Calculated properties

With AM05, we obtain for PtTiSi2 in #31 (remark: doubtful: it includes the strain energy of another functional's geometry) a formation energy of -0.68 eV/atom.

With PET-MAD-S 1.6 (machine-learned potential), we obtain for Al2Mg in #63 a formation energy of 0.03 eV/atom.

Calculations on ZnHg2Te2S in #8 with PET-MAD-S 1.6 (machine-learned potential) yield a formation energy of -0.36 eV/atom.

With DFT (PBE), we obtain for Al2InYO6 in #146 a formation energy of -2.66 eV/atom.

With PET-MAD-S 1.6 (machine-learned potential), we obtain for ZnCaRb2Br6 in #225 a formation energy of -1.90 eV/atom.

With SevenNet-0 (machine-learned potential), we obtain for TiZrHfGeO8 in #3 a formation energy of -2.87 eV/atom.

With PBEsol+D3, we obtain for Al3PSb2 in #44 (remark: doubtful: it includes the strain energy of another functional's geometry) a formation energy of -0.23 eV/atom.

With DFT (PBEsol), we obtain for Sn3CGe2 in #156 a formation energy of 0.49 eV/atom.

Calculations on ordered Cd0.5Zn0.5Te in #160 with PET-MAD-S 1.6 (machine-learned potential) yield a formation energy of -0.57 eV/atom.

Calculations on Ta3S5Te in Cm with MACE-MPA-0 (machine-learned potential) (remark: doubtful: it includes the strain energy of another functional's geometry) yield a formation energy of -0.89 eV/atom.

With SevenNet-0 (machine-learned potential), we obtain for ordered Ga0.25Al0.75P0.25As0.75 in #8 a formation energy of -0.50 eV/atom.

Calculations on HfSiO4 in #65 with DFT (PBE) (remark: doubtful: it includes the strain energy of another functional's geometry) yield a formation energy of -2.88 eV/atom. As measured, HfSiO4 (hafnon (zircon structure), I41/amd) has a formation enthalpy of -2050.6 kJ/mol (298 K, drop solution calorimetry).

With r2SCAN meta-GGA, we obtain for a two-dimensional crystal of BiSbSeTe2 a formation energy of -0.25 eV/atom.

With PET-OMAD-S (machine-learned potential), we obtain for ordered In0.5Ga0.5Sb in #156 a formation energy of -0.08 eV/atom.

Calculations on ordered Mg0.75Zn0.25Sn0.5Si0.5O3 in #146 with MACE-MPA-0+D3(BJ) (machine-learned potential) yield a formation energy of -2.47 eV/atom.

With PBE+D3(BJ), we obtain for Ag2Na3Cl5 in #71 (remark: doubtful: it includes the strain energy of another functional's geometry) a formation energy of -1.36 eV/atom.

Calculations on ZnAuTi3Hf in #8 with DFT (PBEsol) yield a formation energy of -0.27 eV/atom.

Calculations on InScCdO4 in #160 with SevenNet-l3i5 (machine-learned potential) yield a formation energy of -2.06 eV/atom.

With DFT (PBEsol), we obtain for InYN2 in #123 a formation energy of -0.80 eV/atom.

With DFT (PBE), we obtain for BiAgI4 in #74 a formation energy of -0.50 eV/atom.

With DFT (PBEsol), we obtain for ordered NbPSe0.25S0.75 in #5 a formation energy of -0.92 eV/atom.

Calculations on a two-dimensional crystal of BAs in #194 (1 monolayer) with PET-OMAD-S (machine-learned potential) (remark: doubtful: it includes the strain energy of another functional's geometry) yield a formation energy of 0.45 eV/atom.

With SevenNet-l3i5 (machine-learned potential), we obtain for CdCu2La2 in #65 a formation energy of -0.29 eV/atom.

Calculations on TaVO5 in P21/m with vdW-DF2 (remark: doubtful: it includes the strain energy of another functional's geometry) yield a formation energy of -2.83 eV/atom.

Calculations on NbTa2Ge6 in #21 with DFT (PBEsol) yield a formation energy of -0.38 eV/atom.

Calculations on W2AlSi3 in P4mm with PET-OMAD-S (machine-learned potential) yield a formation energy of -0.38 eV/atom.

With PBE+D3(BJ), we obtain for a sheet of W2MoS6 in Cm (1 layer) a formation energy of -0.89 eV/atom.

With PET-MAD-S 1.6 (machine-learned potential), we obtain for ordered Ge0.25Si0.75 in #44 a formation energy of 0.02 eV/atom.

Calculations on CuBS2 in I-42d with PET-OMAD-S (machine-learned potential) yield a formation energy of -0.43 eV/atom.

Calculations on BiInNi2 in #31 with SevenNet-l3i5 (machine-learned potential) yield a formation energy of -0.02 eV/atom.

Calculations on ZrTaTe3S in #6 with r2SCAN+rVV10 (remark: doubtful: it includes the strain energy of another functional's geometry) yield a formation energy of -0.86 eV/atom.

Calculations on ordered Ge0.5Si0.5O2 in #109 with SCAN (remark: doubtful: it includes the strain energy of another functional's geometry) yield a formation energy of -2.38 eV/atom.